Calculations on the aqueous cleavage of the Si-Si bond of SiF3-SiH2BH3⁻ (a cluster model of boron-doped silicon) by F⁻ (associative attack at 1 molar etchant, with 3 more water molecules included explicitly) with r²SCAN-D4/SMD//B3LYP-D4 (remark: this method missed its lab check; continuum solvation is poor at so high a charge; a lower path may exist) yield a Δ‡G at 25 °C (greatest increase from the reactants or any preceding local minimum) of 107.7 kJ mol⁻¹ and a per-bond log10 TST rate (rate in s⁻¹) for 1 M etchant at T = 25 °C of -6.1. Calculations on the aqueous cleavage of the Si-N bond of SiF3-NHSiH3 (a cluster model of silicon nitride) by OH⁻ (6 further explicit waters, etchant at 1 mol/L, associative path) with ωB97M-V/SMD//B3LYP-D4 (remark: this method missed its lab check; ωB97M-V's Si-N barriers are far below those from measured etch rates) yield a Δ‡G at 25 °C (greatest increase from the reactants or any preceding local minimum) of 63.3 kJ mol⁻¹ and a per-bond log10 TST rate (rate in s⁻¹) for 1 M etchant at T = 25 °C of 1.7. Calculations on the aqueous cleavage of the Si-O bond of Si(OH)F2-OH by two HF (3 further explicit waters, etchant at 1 mol/L, its parts already together, associative path) with ωB97M-V/SMD//B3LYP-D4 (remark: this method missed its lab check) yield a Δ‡G at 25 °C (greatest increase from the reactants or any preceding local minimum) of 39.6 kJ mol⁻¹ and a common logarithm of the transition-state theory (TST) rate per bond per second with 1 molar pre-associated etchant at 25 °C of 5.9. Calculations on the aqueous cleavage of the Si-Si bond of Si(NH2)3-SiH3 (a cluster model of silicon-rich nitride) by water (3 additional explicit water molecules, pure water, associative mechanism) with DLPNO-CCSD(T)/CBS//B3LYP-D4 plus ωB97M-V/SMD solvation (remark: this method missed its lab check) yield a Δ‡G at 25 °C (greatest increase from the reactants or any preceding local minimum) of 81.9 kJ mol⁻¹ and a log₁₀(k$_{TST}$/s⁻¹) per bond (pure H₂O, 25 °C) of -1.6. With r²SCAN-D4/SMD//B3LYP-D4, we obtain for HCl-induced splitting of Sn(OH)F$_2$-OSn(OH)$_3$ (SnO$_2$ model cluster) at its Sn–O bond under aqueous conditions (reactants plus 3 explicit H2O, preformed etchant complex conc. 1 M, incoming group attaches to the metal first) (remark: this method missed its lab check; the metal has fewer neighbors than in many solids, so may react far more easily than its film; the metal may hold too few waters; ωB97M-V's barriers on metals are below measured ones; forms with a further bridge, which can be much lower, were left out) a Δ‡G at 25 °C (greatest increase from the reactants or any preceding local minimum) of 58.8 kJ mol⁻¹ and a common logarithm of the transition-state theory (TST) rate per bond per second with 1 molar pre-associated etchant at 25 °C of 2.5. Calculations on the aqueous cleavage of the Si-H bond of Si(OH)-H on an edge of a ten-atom cage cut from silicon and capped with H, as on a (100) face (a cluster model of silicon) by HF with H3O⁺ (associative mechanism, 3 additional explicit waters, preformed etchant complex at 1 mol/L) with LC-ωPBE-D3(BJ)/SMD//B3LYP-D4 (remark: this method missed its lab check) yield a Δ‡G at 25 °C (greatest increase from the reactants or any preceding local minimum) of 75.7 kJ mol⁻¹ and a common logarithm of the transition-state theory (TST) rate per bond per second with 1 molar pre-associated etchant at 25 °C of -0.5. Calculations on the aqueous cleavage of the Si-Si bond of Si(SiH3)2F-SiH3 (a cluster model of silicon) by water (helped by NH3) (3 further explicit waters, etchant at 1 mol/L, associative path) with r²SCAN-D4/SMD//B3LYP-D4 (remark: this method missed its lab check) yield a Δ‡G at 25 °C (greatest increase from the reactants or any preceding local minimum) of 48.1 kJ mol⁻¹ and a per-bond log10 TST rate (rate in s⁻¹) for 1 M etchant at T = 25 °C of 4.4. With ωB97M-V/SMD//B3LYP-D4, we obtain for the aqueous cleavage of the Si-Si bond of SiH2-Si on an edge of a ten-atom cage cut from silicon and capped with H, as on a (100) face (a cluster model of silicon) by OH⁻ with N(CH3)4⁺ (3 further explicit waters, etchant at 1 mol/L, its parts already together, associative path) (remark: this method missed its lab check) a Δ‡G at 25 °C (greatest increase from the reactants or any preceding local minimum) of 37.6 kJ mol⁻¹ and a common logarithm of the transition-state theory (TST) rate per bond per second with 1 molar pre-associated etchant at 25 °C of 6.2. Calculations on HF$_2$⁻ attack on Zn(OH)(H$_2$O)$_2$–OZn(OH)(H$_2$O)$_2$ with Zn–O bond rupture in water (molecular model of indium, gallium, zinc or tin oxides such as IGZO or ITO) (with 3 extra explicit water molecules and 1 M etchant, route where the new group first attaches to the metal) with r²SCAN-D4/SMD//B3LYP-D4 (remark: this method missed its lab check; the metal has fewer neighbors than in many solids, so may react far more easily than its film; the metal may hold too few waters; ωB97M-V's barriers on metals are below measured ones; forms with a further bridge, which can be much lower, were left out) yield a Δ‡G at 25 °C (greatest increase from the reactants or any preceding local minimum) of 44.3 kJ mol⁻¹. Calculations on the aqueous cleavage of the Si-H bond of Si(OSiH3)(SiH3)2-H (a cluster model of silicon's native oxide) by acid hydrolysis with H3O⁺ (3 further explicit waters, etchant at 1 mol/L, direct path with no adduct) with LC-ωPBE-D3(BJ)/SMD//B3LYP-D4 (remark: this method missed its lab check; a structure keeps a stray imaginary mode; probably too high, as the hydronium must stay beside the bond) yield a Δ‡G at 25 °C (greatest increase from the reactants or any preceding local minimum) of 128.7 kJ mol⁻¹ and a per-bond log10 TST rate (rate in s⁻¹) for 1 M etchant at T = 25 °C of -9.8. Calculations on the aqueous cleavage of the Si-Si bond of Si(OH)3-SiH2BH3⁻ (a cluster model of boron-doped silicon) by water (neat H₂O, 3 added explicit H₂O, direct route other than the lowest-lying one located, no intermediate adduct) with ωB97M-V/C-PCM//B3LYP-D4 (remark: this method missed its lab check) yield a Δ‡G at 25 °C (greatest increase from the reactants or any preceding local minimum) of 171.6 kJ mol⁻¹. With ωB97M-V/SMD//B3LYP-D4, we obtain for OH⁻ attack on Si(SiH$_3$)$_3$–Br (molecular model of silicon after a halogen etch) in water with rupture of the Si–Br bond (adduct-free direct pathway, 1 M etchant, 4 added explicit waters) (remark: this method missed its lab check; rough, as its top isn't a saddle) a Δ‡G at 25 °C (greatest increase from the reactants or any preceding local minimum) of 30.6 kJ mol⁻¹, a per-bond log10 TST rate (rate in s⁻¹) for 1 M etchant at T = 25 °C of 7.4 and a per-bond log_10(k$_{TST}$/L mol⁻¹ s⁻¹) at 25 °C in the dilute limit of 7.4. With ωB97M-V/C-PCM//B3LYP-D4, we obtain for the aqueous oxidation of the Si-Sb bond of SiH2(OH)-SbH2 (a cluster model of antimony-doped silicon) by H2SO5 (3 extra explicit H2O, preassociated etchant at 1 mol/L, concerted oxidation) (remark: this method missed its lab check; a lower path may exist) a Δ‡G at 25 °C (greatest increase from the reactants or any preceding local minimum) of 63.4 kJ mol⁻¹ and a common logarithm of the transition-state theory (TST) rate per bond per second with 1 molar pre-associated etchant at 25 °C of 1.7. With r²SCAN-D4/SMD//B3LYP-D4, we obtain for the aqueous oxidation of the Ge-Si bond of Ge(OH)-Si at a corner of a ten-atom cage cut from silicon and capped with H, as on a (111) face, with Si elsewhere (a cluster model of SiGe) by peracetic acid (multistep oxidation in 1 M etchant with 3 extra explicit solvent waters) (remark: this method missed its lab check; ωB97M-V's barriers for Ge and SiGe are far above those from measured etch rates) a Δ‡G at 25 °C (greatest increase from the reactants or any preceding local minimum) of 68.8 kJ mol⁻¹ and a per-bond log10 TST rate (rate in s⁻¹) for 1 M etchant at T = 25 °C of 0.7. With ωB97M-V/SMD//B3LYP-D4, we obtain for HF-induced splitting of Si(OH)$_3$-OSi(OH)$_3$ (SiO$_2$ model cluster) at its Si–O bond under aqueous conditions (4 added explicit waters, c(etchant) = 1 mol/L, associative path instead of the lowest path located) (remark: this method missed its lab check) a Δ‡G at 25 °C (greatest increase from the reactants or any preceding local minimum) of 64.2 kJ mol⁻¹. With r²SCAN-D4/SMD//B3LYP-D4, we obtain for the aqueous reaction of H$_3$PO$_4$ with B(OH)$_2$-OSi(OH)$_3$ (a model cluster for borosilicate glass) that breaks the B–O bond (associative attack at 1 molar etchant, with 6 more water molecules included explicitly) (remark: this method missed its lab check) a Δ‡G at 25 °C (greatest increase from the reactants or any preceding local minimum) of 52.2 kJ mol⁻¹ and a per-bond log10 TST rate (rate in s⁻¹) for 1 M etchant at T = 25 °C of 3.6. Calculations on hydrolytic cleavage of the silicon–germanium bond of the SiGe model compound SiH(OH)$_2$-GeH$_3$ facilitated by aqueous H$_3$PO$_4$ (associative attack at 1 molar etchant, with 3 more water molecules included explicitly) with r²SCAN-D4/SMD//B3LYP-D4 (remark: this method missed its lab check; ωB97M-V's barriers for Ge and SiGe are far above those from measured etch rates) yield a Δ‡G at 25 °C (greatest increase from the reactants or any preceding local minimum) of 76.4 kJ mol⁻¹ and a per-bond log10 TST rate (rate in s⁻¹) for 1 M etchant at T = 25 °C of -0.6. Calculations on the aqueous MoO$_2$(OH)-OMoO$_2$OH + H$_2$PO$_4$⁻ reaction (Mo–O cleavage, MoO$_3$ cluster model) (with 3 extra explicit water molecules and 1 M etchant, route where the new group first attaches to the metal) with ωB97M-V/C-PCM//B3LYP-D4 (remark: this method missed its lab check; the metal has fewer neighbors than in many solids, so may react far more easily than its film; the metal may hold too few waters; ωB97M-V's barriers on metals are below measured ones; forms with a further bridge, which can be much lower, were left out) yield a Δ‡G at 25 °C (greatest increase from the reactants or any preceding local minimum) of 34.6 kJ mol⁻¹ and a per-bond log10 TST rate (rate in s⁻¹) for 1 M etchant at T = 25 °C of 6.7. Calculations on the aqueous cleavage of the Ta-O bond of TaO(OH)2-OTaO(OH)2 (a cluster model of Ta2O5) by HF2⁻ (4 further explicit waters, etchant at 1 mol/L, an alternative to the lowest path found, a path on which the metal first binds the new group) with PBE0-D3(BJ)/SMD//B3LYP-D4 (remark: this method missed its lab check; rough, as a constrained structure stands in for a saddle; the metal has fewer neighbors than in many solids, so may react far more easily than its film; the metal may hold too few waters; ωB97M-V's barriers on metals are below measured ones; forms with a further bridge, which can be much lower, were left out) yield a Δ‡G at 25 °C (greatest increase from the reactants or any preceding local minimum) of 61.8 kJ mol⁻¹. Calculations on wet-chemical oxidation of the Ge-Ge bond in the germanium model cluster GeH(GeH$_3$)$_2$-GeH$_3$ by aqueous H$_2$O$_2$ containing NH$_3$ (3 extra explicit H2O, preassociated etchant at 1 mol/L, concerted oxidation) with PBE0-D3(BJ)/SMD//B3LYP-D4 (remark: this method missed its lab check; ωB97M-V's barriers for Ge and SiGe are far above those from measured etch rates) yield a Δ‡G at 25 °C (greatest increase from the reactants or any preceding local minimum) of 131.7 kJ mol⁻¹ and a common logarithm of the transition-state theory (TST) rate per bond per second with 1 molar pre-associated etchant at 25 °C of -10.3. With PBE0-D3(BJ)/SMD//B3LYP-D4, we obtain for the aqueous cleavage of the Si-N bond of Si(NHSiH3)(NH2)2-NH2 (a cluster model of silicon nitride) by H3PO4 (3 further explicit waters, etchant at 1 mol/L, associative path) (remark: this method missed its lab check; ωB97M-V's Si-N barriers are far below those from measured etch rates) a ΔG‡ at 25 °C (maximum rise in G from the reactants or any prior on- or off-path minimum) of 41.0 kJ mol⁻¹. With ωB97M-V/C-PCM//B3LYP-D4, we obtain for HF-induced splitting of Si(OH)$_2$F-OSi(OH)$_3$ (SiO$_2$ model cluster) at its Si–O bond under aqueous conditions (associative attack at 1 molar etchant, with 2 more water molecules included explicitly) (remark: this method missed its lab check) a Δ‡G at 25 °C (greatest increase from the reactants or any preceding local minimum) of 49.5 kJ mol⁻¹ and a per-bond log10 TST rate (rate in s⁻¹) for 1 M etchant at T = 25 °C of 4.1. With PBE0-D3(BJ)/SMD//B3LYP-D4, we obtain for B–O bond scission by F⁻(aq) in the BF$_2$–OSi(OH)$_3$ cluster model of borosilicate glass (associative attack at 1 molar etchant, with 3 more water molecules included explicitly) (remark: this method missed its lab check; the vibrations don't confirm a saddle) a ΔG‡ at 25 °C (maximum rise in G from the reactants or any prior on- or off-path minimum) of 94.1 kJ mol⁻¹ and a per-bond log10 TST rate (rate in s⁻¹) for 1 M etchant at T = 25 °C of -3.7. With PBE0-D3(BJ)/SMD//B3LYP-D4, we obtain for the wet chemical oxidation of the In-As bond in InAs (cluster model In(OH)$_2$(H$_2$O)-AsH$_2$) by aqueous H$_2$O$_2$ (1 further explicit water, etchant at 1 mol/L, an alternative to the lowest path found, multistep oxidation) (remark: this method missed its lab check; the metal has fewer neighbors than in many solids, so may react far more easily than its film; the metal may hold too few waters; ωB97M-V's barriers on metals are below measured ones) a Δ‡G at 25 °C (greatest increase from the reactants or any preceding local minimum) of 110.0 kJ mol⁻¹. Calculations on NH$_2$OH-induced Si-O bond rupture in the Si(OSiH$_3$)F$_2$-OSiH$_3$ cluster model of SiO$_2$ in aqueous media with the reagent's O as the donor atom (associative attack at 1 molar etchant, with 3 more water molecules included explicitly) with r²SCAN-D4/SMD//B3LYP-D4 (remark: this method missed its lab check) yield a Δ‡G at 25 °C (greatest increase from the reactants or any preceding local minimum) of 42.1 kJ mol⁻¹ and a per-bond log10 TST rate (rate in s⁻¹) for 1 M etchant at T = 25 °C of 5.4. Calculations on the oxidation of the Ge–Ge bond in the germanium cluster model Ge(OH)$_2$F–GeH$_3$ by peracetic acid in aqueous solution (multistep oxidation in 1 M etchant with 3 extra explicit solvent waters) with r²SCAN-D4/SMD//B3LYP-D4 (remark: this method missed its lab check; ωB97M-V's barriers for Ge and SiGe are far above those from measured etch rates) yield a Δ‡G at 25 °C (greatest increase from the reactants or any preceding local minimum) of 50.8 kJ mol⁻¹ and a per-bond log10 TST rate (rate in s⁻¹) for 1 M etchant at T = 25 °C of 3.9. With r²SCAN-D4/SMD//B3LYP-D4, we obtain for Ge–H bond scission by HF(aq) in the Ge(GeH$_3$)(SiH$_3$)$_2$–H cluster model of SiGe (adduct-free direct pathway, 1 M etchant, 3 added explicit waters) (remark: this method missed its lab check; ωB97M-V's barriers for Ge and SiGe are far above those from measured etch rates) a Δ‡G at 25 °C (greatest increase from the reactants or any preceding local minimum) of 135.5 kJ mol⁻¹ and a per-bond log10 TST rate (rate in s⁻¹) for 1 M etchant at T = 25 °C of -10.9. With LC-ωPBE-D3(BJ)/SMD//B3LYP-D4, we obtain for aqueous H$_2$O$_2$ oxidation of the Si–H bond in the SiGe model cluster Si(GeH$_3$)(SiH$_3$)$_2$–H (multistep oxidation in 1 M etchant with 3 extra explicit solvent waters) (remark: this method missed its lab check) a Δ‡G at 25 °C (greatest increase from the reactants or any preceding local minimum) of 166.9 kJ mol⁻¹ and a per-bond log10 TST rate (rate in s⁻¹) for 1 M etchant at T = 25 °C of -16.4. Calculations on the wet-etch step in which aqueous F⁻ breaks the Si-O bond of the SiO$_2$ cluster model SiF$_3$-OSiH$_3$ (associative attack at 1 molar etchant, with 3 more water molecules included explicitly) with ωB97M-V/SMD//B3LYP-D4 (remark: this method missed its lab check) yield a Δ‡G at 25 °C (greatest increase from the reactants or any preceding local minimum) of 39.6 kJ mol⁻¹ and a per-bond log10 TST rate (rate in s⁻¹) for 1 M etchant at T = 25 °C of 5.8. Calculations on the reaction in which H$_2$O$_2$ oxidizes the Si-Si bond of the silicon model cluster Si(OH)$_3$-Si(SiH$_3$)$_3$ in water (extra explicit H2O: 3, etchant: 1 mol/L, path: alternative to lowest found, mechanism: multistep oxidation) with r²SCAN-D4/SMD//B3LYP-D4 (remark: this method missed its lab check) yield a Δ‡G at 25 °C (greatest increase from the reactants or any preceding local minimum) of 66.4 kJ mol⁻¹. With r²SCAN-D4/SMD//B3LYP-D4, we obtain for the aqueous MoO$_2$(OH)-OMoO$_2$OH + HF$_2$⁻ reaction (Mo–O cleavage, MoO$_3$ cluster model) (with 4 extra explicit water molecules and 1 M etchant, route where the new group first attaches to the metal) (remark: this method missed its lab check; the metal has fewer neighbors than in many solids, so may react far more easily than its film; the metal may hold too few waters; ωB97M-V's barriers on metals are below measured ones; forms with a further bridge, which can be much lower, were left out) a Δ‡G at 25 °C (greatest increase from the reactants or any preceding local minimum) of 28.0 kJ mol⁻¹ and a per-bond log10 TST rate (rate in s⁻¹) for 1 M etchant at T = 25 °C of 7.9. With r²SCAN-D4/SMD//B3LYP-D4, we obtain for the aqueous oxidation of the Si-Ge bond of SiH2(GeH3)-GeH3 (a cluster model of SiGe) by H2O2 (2 further explicit waters, etchant at 1 mol/L, multistep oxidation) (remark: this method missed its lab check; ωB97M-V's barriers for Ge and SiGe are far above those from measured etch rates) a Δ‡G at 25 °C (greatest increase from the reactants or any preceding local minimum) of 101.8 kJ mol⁻¹ and a per-bond log10 TST rate (rate in s⁻¹) for 1 M etchant at T = 25 °C of -5.0.